First-principles data

r²SCAN predicts that MnIrSi (Pnma) has a cell volume per atom of 14 Å³/atom.
HSE gives YGaN2 (Pna21) a formation energy from the elements of -1.0 eV per atom.
r²SCAN gives the (110) surface of In2MoO6 (P42/mnm) an ionisation energy of 7.1 eV.
r²SCAN predicts that AlAs has an EPC constant λ at a p-type doping level of 0.05 holes/atom (r2SCAN) of 0.295, a r2SCAN ω_ln for hole doping of 0.05 per atom of 20.6 meV, a T_c (anisotropic, r2SCAN, 0.05 holes/atom) of 0.0 K and a SC transition temperature (r2SCAN, hole-doped, 0.05 h⁺/atom) of 0.0 K.
r²SCAN gives BiRhO3 (Pnma) a m*_DOS,e of 3.45 m0, a hole DOS mass of 4.59 m0, a smallest splitting between the lowest and next conduction bands near the conduction band minimum of 0.00 eV, a m*_e along the lightest axis of 1.35 m0, a m*_e along the heaviest axis of 3.97 m0 and a splitting between the spin-up and spin-down conduction band minima of 0.00 eV.
r²SCAN gives Mg6Ge2Si (Immm) a magnetic moment per atom of 0.0 μ_B/atom.
HSE gives CuHgSe2 (I-42d) a calculated band gap E_g of 0.0 eV.
anisotropic Eliashberg theory in PBEsol predicts that RhSi2 (Fm-3m) has a T_c (aniso. Eliashberg) of 4.3 K.